Calculated properties

Q: What does r2SCAN+rVV10 give for YbS2Cl2 (P-1, no. 2)?
A: The Drude plasma frequency is 1.90 eV, the v_F,rms is 1.54 ×10⁵ m/s, the bulk resistivity × electron mean free path is 55.9 ×10⁻¹⁶ Ω m², the smallest intraband plasma frequency is 0.11 eV, the maximum Drude plasma frequency is 3.29 eV and the ρλ along the most favorable axis is 19.7 ×10⁻¹⁶ Ω m².

Q: What does r²SCAN give for LaY2Ag4Sn4 (Immm)?
A: The Drude plasma frequency is 2.82 eV, the v_F,rms is 5.86 ×10⁵ m/s, the bulk resistivity × electron mean free path is 38.7 ×10⁻¹⁶ Ω m², the smallest intraband plasma frequency is 2.17 eV, the maximum Drude plasma frequency is 3.38 eV and the ρλ along the most favorable axis is 30.0 ×10⁻¹⁶ Ω m².

Q: What does r²SCAN give for Cr2HoSi2 (I4/mmm, no. 139)?
A: The Drude plasma frequency is 3.09 eV, the v_F,rms is 3.70 ×10⁵ m/s, the bulk resistivity × electron mean free path is 20.9 ×10⁻¹⁶ Ω m², the smallest intraband plasma frequency is 2.65 eV, the maximum Drude plasma frequency is 3.29 eV and the ρλ along the most favorable axis is 19.0 ×10⁻¹⁶ Ω m².

Task: estimate the r²SCAN result for Pd3Fe (I4/mmm, no. 139).
Answer: Drude plasma frequency 4.96 eV, v_F,rms 5.51 ×10⁵ m/s, bulk resistivity × electron mean free path 13.0 ×10⁻¹⁶ Ω m², smallest intraband plasma frequency 4.91 eV, maximum Drude plasma frequency 4.98 eV and ρλ along the most favorable axis 13.0 ×10⁻¹⁶ Ω m²

Q: What does r²SCAN give for Al3Pd4Mg2 (C2/m, no. 12)?
A: The Drude plasma frequency is 6.07 eV, the v_F,rms is 8.17 ×10⁵ m/s, the bulk resistivity × electron mean free path is 11.5 ×10⁻¹⁶ Ω m², the smallest intraband plasma frequency is 5.52 eV, the maximum Drude plasma frequency is 6.73 eV and the ρλ along the most favorable axis is 9.79 ×10⁻¹⁶ Ω m².

Task: estimate the r2SCAN+rVV10 result for Bi4PtPd3Sr2 (P-4m2, no. 115).
Answer: Drude plasma frequency 3.90 eV, v_F,rms 5.55 ×10⁵ m/s, bulk resistivity × electron mean free path 20.2 ×10⁻¹⁶ Ω m², smallest intraband plasma frequency 1.84 eV, maximum Drude plasma frequency 4.60 eV and ρλ along the most favorable axis 15.0 ×10⁻¹⁶ Ω m²

Task: estimate the r²SCAN result for Ga2InRh2 (P4/mbm, no. 127).
Answer: Drude plasma frequency 4.90 eV, v_F,rms 7.71 ×10⁵ m/s, bulk resistivity × electron mean free path 16.6 ×10⁻¹⁶ Ω m², smallest intraband plasma frequency 3.76 eV, maximum Drude plasma frequency 5.38 eV and ρλ along the most favorable axis 14.2 ×10⁻¹⁶ Ω m²

Task: estimate the r2SCAN+rVV10 result for K6O3Cl (P21/m).
Answer: Drude plasma frequency 0.36 eV, v_F,rms 0.42 ×10⁵ m/s, bulk resistivity × electron mean free path 173 ×10⁻¹⁶ Ω m², smallest intraband plasma frequency 0.17 eV, maximum Drude plasma frequency 0.54 eV and ρλ along the most favorable axis 80.5 ×10⁻¹⁶ Ω m²

Q: What does r²SCAN give for In3Y5 (P6_3/mcm, no. 193)?
A: The Drude plasma frequency is 1.63 eV, the v_F,rms is 1.53 ×10⁵ m/s, the bulk resistivity × electron mean free path is 33.1 ×10⁻¹⁶ Ω m², the smallest intraband plasma frequency is 1.62 eV, the maximum Drude plasma frequency is 1.65 eV and the ρλ along the most favorable axis is 30.6 ×10⁻¹⁶ Ω m².

Q: What does r²SCAN give for Sn4Zn3AgLa2 (P-4m2, no. 115)?
A: The Drude plasma frequency is 4.15 eV, the v_F,rms is 7.68 ×10⁵ m/s, the bulk resistivity × electron mean free path is 27.0 ×10⁻¹⁶ Ω m², the smallest intraband plasma frequency is 1.59 eV, the maximum Drude plasma frequency is 4.95 eV and the ρλ along the most favorable axis is 19.8 ×10⁻¹⁶ Ω m².

Q: What does r²SCAN give for GaIr2Y5 (I4/mcm, no. 140)?
A: The Drude plasma frequency is 2.33 eV, the v_F,rms is 2.44 ×10⁵ m/s, the bulk resistivity × electron mean free path is 24.4 ×10⁻¹⁶ Ω m², the smallest intraband plasma frequency is 2.20 eV, the maximum Drude plasma frequency is 2.56 eV and the ρλ along the most favorable axis is 20.3 ×10⁻¹⁶ Ω m².

Task: estimate the r²SCAN result for ordered Ga0.1875Al0.8125 (Amm2, no. 38).
Answer: Drude plasma frequency 10.25 eV, v_F,rms 13.2 ×10⁵ m/s, bulk resistivity × electron mean free path 6.55 ×10⁻¹⁶ Ω m², smallest intraband plasma frequency 9.98 eV, maximum Drude plasma frequency 10.45 eV and ρλ along the most favorable axis 6.37 ×10⁻¹⁶ Ω m²

Task: estimate the r²SCAN result for Pd4NiSr2As3 (P-4m2, no. 115).
Answer: Drude plasma frequency 3.35 eV, v_F,rms 3.83 ×10⁵ m/s, bulk resistivity × electron mean free path 18.0 ×10⁻¹⁶ Ω m², smallest intraband plasma frequency 2.26 eV, maximum Drude plasma frequency 3.77 eV and ρλ along the most favorable axis 14.7 ×10⁻¹⁶ Ω m²

Task: estimate the r²SCAN result for Sr2MgAg3Al4 (P-4m2).
Answer: Drude plasma frequency 5.38 eV, v_F,rms 6.92 ×10⁵ m/s, bulk resistivity × electron mean free path 12.2 ×10⁻¹⁶ Ω m², smallest intraband plasma frequency 4.49 eV, maximum Drude plasma frequency 5.77 eV and ρλ along the most favorable axis 10.3 ×10⁻¹⁶ Ω m²

Q: What does r²SCAN give for Ga6Y2Ca (P6/mmm, no. 191)?
A: The Drude plasma frequency is 3.85 eV, the v_F,rms is 5.90 ×10⁵ m/s, the bulk resistivity × electron mean free path is 20.7 ×10⁻¹⁶ Ω m², the smallest intraband plasma frequency is 3.83 eV, the maximum Drude plasma frequency is 3.89 eV and the ρλ along the most favorable axis is 18.2 ×10⁻¹⁶ Ω m².

Task: estimate the r²SCAN result for Ni2ScB4 (Immm, no. 71).
Answer: Drude plasma frequency 3.89 eV, v_F,rms 3.17 ×10⁵ m/s, bulk resistivity × electron mean free path 11.7 ×10⁻¹⁶ Ω m², smallest intraband plasma frequency 3.50 eV, maximum Drude plasma frequency 4.30 eV and ρλ along the most favorable axis 9.13 ×10⁻¹⁶ Ω m²

Q: What does r²SCAN give for Al3Ga2Zr (C2/c, no. 15)?
A: The Drude plasma frequency is 4.35 eV, the v_F,rms is 6.22 ×10⁵ m/s, the bulk resistivity × electron mean free path is 18.1 ×10⁻¹⁶ Ω m², the smallest intraband plasma frequency is 3.75 eV, the maximum Drude plasma frequency is 5.18 eV and the ρλ along the most favorable axis is 13.8 ×10⁻¹⁶ Ω m².

Q: What does r²SCAN give for Sc3Co2ZnIn3 (P-6)?
A: The Drude plasma frequency is 2.70 eV, the v_F,rms is 2.65 ×10⁵ m/s, the bulk resistivity × electron mean free path is 20.2 ×10⁻¹⁶ Ω m², the smallest intraband plasma frequency is 2.36 eV, the maximum Drude plasma frequency is 3.28 eV and the ρλ along the most favorable axis is 15.4 ×10⁻¹⁶ Ω m².

Task: estimate the r²SCAN result for SnAuPdY (F-43m, no. 216).
Answer: Drude plasma frequency 5.48 eV, v_F,rms 8.25 ×10⁵ m/s and bulk resistivity × electron mean free path 14.2 ×10⁻¹⁶ Ω m²

Task: estimate the r²SCAN result for GaMg3Ca2 (R-3m, no. 166).
Answer: Drude plasma frequency 4.82 eV, v_F,rms 6.09 ×10⁵ m/s, bulk resistivity × electron mean free path 14.1 ×10⁻¹⁶ Ω m², smallest intraband plasma frequency 4.45 eV, maximum Drude plasma frequency 5.47 eV and ρλ along the most favorable axis 11.8 ×10⁻¹⁶ Ω m²

Q: What does r²SCAN give for Zn3Cu7Y2 (P2/m, no. 10)?
A: The Drude plasma frequency is 5.62 eV, the v_F,rms is 5.88 ×10⁵ m/s, the bulk resistivity × electron mean free path is 9.85 ×10⁻¹⁶ Ω m², the smallest intraband plasma frequency is 4.84 eV, the maximum Drude plasma frequency is 6.46 eV and the ρλ along the most favorable axis is 7.75 ×10⁻¹⁶ Ω m².

Q: What does r²SCAN give for AuPt4Y2Ge3 (P-4m2, no. 115)?
A: The Drude plasma frequency is 3.98 eV, the v_F,rms is 4.46 ×10⁵ m/s, the bulk resistivity × electron mean free path is 15.4 ×10⁻¹⁶ Ω m², the smallest intraband plasma frequency is 2.92 eV, the maximum Drude plasma frequency is 4.41 eV and the ρλ along the most favorable axis is 12.5 ×10⁻¹⁶ Ω m².

Q: What does r²SCAN give for Zn8CuPt2 (Immm, no. 71)?
A: The Drude plasma frequency is 6.39 eV, the v_F,rms is 9.40 ×10⁵ m/s, the bulk resistivity × electron mean free path is 12.0 ×10⁻¹⁶ Ω m², the smallest intraband plasma frequency is 5.81 eV, the maximum Drude plasma frequency is 7.26 eV and the ρλ along the most favorable axis is 9.95 ×10⁻¹⁶ Ω m².

Q: What does r²SCAN give for Nb3Sc2MgN6 (C2/m, no. 12)?
A: The Drude plasma frequency is 3.32 eV, the v_F,rms is 4.16 ×10⁵ m/s, the bulk resistivity × electron mean free path is 21.5 ×10⁻¹⁶ Ω m², the smallest intraband plasma frequency is 2.01 eV, the maximum Drude plasma frequency is 4.67 eV and the ρλ along the most favorable axis is 12.3 ×10⁻¹⁶ Ω m².

Q: What does r²SCAN give for Zn3AgRh2 (Cmmm, no. 65)?
A: The Drude plasma frequency is 4.76 eV, the v_F,rms is 9.15 ×10⁵ m/s, the bulk resistivity × electron mean free path is 20.2 ×10⁻¹⁶ Ω m², the smallest intraband plasma frequency is 4.47 eV, the maximum Drude plasma frequency is 4.96 eV and the ρλ along the most favorable axis is 17.9 ×10⁻¹⁶ Ω m².

Q: What does r²SCAN give for RuCeSi2 (P2_1/m, no. 11)?
A: The Drude plasma frequency is 1.81 eV, the v_F,rms is 2.03 ×10⁵ m/s, the bulk resistivity × electron mean free path is 34.2 ×10⁻¹⁶ Ω m², the smallest intraband plasma frequency is 1.63 eV, the maximum Drude plasma frequency is 1.98 eV and the ρλ along the most favorable axis is 31.7 ×10⁻¹⁶ Ω m².

Task: estimate the r²SCAN result for Sc3Ni2In4 (P-6).
Answer: Drude plasma frequency 2.91 eV, v_F,rms 4.86 ×10⁵ m/s, bulk resistivity × electron mean free path 29.5 ×10⁻¹⁶ Ω m², smallest intraband plasma frequency 1.01 eV, maximum Drude plasma frequency 4.83 eV and ρλ along the most favorable axis 10.9 ×10⁻¹⁶ Ω m²

Q: What does r2SCAN+rVV10 give for GaInSr2N (P2_1/m, no. 11)?
A: The Drude plasma frequency is 3.36 eV, the v_F,rms is 5.58 ×10⁵ m/s, the bulk resistivity × electron mean free path is 27.7 ×10⁻¹⁶ Ω m², the smallest intraband plasma frequency is 0.78 eV, the maximum Drude plasma frequency is 5.39 eV and the ρλ along the most favorable axis is 12.0 ×10⁻¹⁶ Ω m².

Q: What does r²SCAN give for Au10Ag2Sr (Fmmm, no. 69)?
A: The Drude plasma frequency is 4.96 eV, the v_F,rms is 9.09 ×10⁵ m/s, the bulk resistivity × electron mean free path is 19.1 ×10⁻¹⁶ Ω m², the smallest intraband plasma frequency is 4.60 eV, the maximum Drude plasma frequency is 5.27 eV and the ρλ along the most favorable axis is 17.9 ×10⁻¹⁶ Ω m².

Q: What does r²SCAN give for Fe4Ni15Sn (P4/mmm)?
A: The Drude plasma frequency is 4.67 eV, the v_F,rms is 4.16 ×10⁵ m/s, the bulk resistivity × electron mean free path is 13.3 ×10⁻¹⁶ Ω m², the smallest intraband plasma frequency is 3.96 eV, the maximum Drude plasma frequency is 4.98 eV and the ρλ along the most favorable axis is 11.4 ×10⁻¹⁶ Ω m².

Q: What does r²SCAN give for EuNaS2 (R-3m, no. 166)?
A: The Drude plasma frequency is 1.44 eV, the v_F,rms is 1.64 ×10⁵ m/s, the bulk resistivity × electron mean free path is 46.4 ×10⁻¹⁶ Ω m², the smallest intraband plasma frequency is 0.74 eV, the maximum Drude plasma frequency is 1.69 eV and the ρλ along the most favorable axis is 37.1 ×10⁻¹⁶ Ω m².

Q: What does r²SCAN give for Pd6Si (Cmcm, no. 63)?
A: The Drude plasma frequency is 3.51 eV, the v_F,rms is 4.01 ×10⁵ m/s, the bulk resistivity × electron mean free path is 16.8 ×10⁻¹⁶ Ω m², the smallest intraband plasma frequency is 3.05 eV, the maximum Drude plasma frequency is 3.99 eV and the ρλ along the most favorable axis is 12.9 ×10⁻¹⁶ Ω m².